Calculated properties

compound, system, theory, remark, result
"Co(CH2CHCH2)(CO)3* → Co(CH2CHCH)(CO)3* + H* on Co-precovered, Si-terminated CoSi2(111) (6.1 Co/nm²)", surface cell area 1.49 nm², r²SCAN+rVV10//rev-vdW-DF2, the same calculation in rev-vdW-DF2 missed its lab check on clean surfaces' barriers; a bond is so stretched that an adsorbate may be little more than its pieces; may include the slab's own magnetism; further bonds break past the saddle, activation barrier from the adsorbed reactant 1.52 eV
the reaction H2O* → OH* + H* on Mo(321) precovered with 1.2 C6H6 per nm², 1.67 nm² cell, r²SCAN+rVV10//rev-vdW-DF2, the same calculation in rev-vdW-DF2 missed its lab check on clean surfaces' barriers, activation barrier from the adsorbed reactant 0.42 eV; reverse activation barrier from the separately adsorbed products 2.29 eV
N2H4* → 2 NH2* on NH-precovered Ru(10-15) (8.9 NH/nm²), surface cell area 1.35 nm², optB88-vdW//rev-vdW-DF2, "the same calculation in rev-vdW-DF2 missed its lab check on clean surfaces' barriers; the layer rearranges into a higher form than its reference, and a lower one may exist", "activation barrier from the adsorbed reactant 0.60 eV; reverse activation barrier from the separately adsorbed products 2.73 eV; energy of the transition state less that on the clean surface, both relative to the gas 1.30 eV"
the reaction ScCp3* → Sc(cyclo[CCHCHCHCH])Cp2* + H* on Al/Sc-terminated Al3Sc(111) precovered with 2.5 (Cp) per nm², 2.03 nm² cell, rev-vdW-DF2, "this method missed its lab check on clean surfaces' barriers; the surface itself rearranges; an adsorbed state may be short-lived; only an estimate, as no saddle converged", activation barrier from the adsorbed reactant 0.91 eV
reaction Rh(EtCp)(cod)* → Rh(cyclo[C(CHCH3)CHCHCHCH])(cod)* + H* on Rh(211) precovered with 7.3 CO per nm², "1.78 nm² cell, cod: 1,5-cyclooctadiene", optB88-vdW//rev-vdW-DF2, "the same calculation in rev-vdW-DF2 missed its lab check on clean surfaces' barriers; the barrier may be too high, as the path starts above the reactants' lowest state", "activation barrier from the adsorbed reactant 1.49 eV; energy of the transition state relative to the gas-phase reactant -0.60 eV; energy of the transition state less that on the clean surface, both relative to the gas 1.98 eV"
the reaction AlCl3* → AlCl2* + Cl* on Al/Ir-terminated IrAl(110) precovered with 9.8 F per nm², 1.02 nm² cell, r²SCAN+rVV10//rev-vdW-DF2, the same calculation in rev-vdW-DF2 missed its lab check on clean surfaces' barriers; the surface itself rearranges; the layer rearranges into a lower form than its reference; an adsorbed state may be short-lived; it may split as it lands; the layer has a lower arrangement that the search missed; counts from the reactant's rearranged layer; the search may have missed a lower arrangement of the layer; may include a further rebuilding of the surface, activation barrier from the adsorbed reactant 0.08 eV
the reaction iPr-amd* → CH3CH(CH2)NC(CH3)NCH(CH3)CH3* + H* on Ni/Si-terminated NiSi(010) (axes b < a < c), "iPr-amd: N,N'-diisopropylacetamidinate", optB88-vdW//rev-vdW-DF2, the same calculation in rev-vdW-DF2 missed its lab check, activation barrier from the adsorbed reactant 1.09 eV
the reaction AlClI2* → AlClI* + I* on Al-terminated Ni2Al3(10-11), -, rev-vdW-DF2, this method missed its lab check, activation barrier from the adsorbed reactant 0.25 eV; energy of the transition state relative to the gas-phase reactant -2.60 eV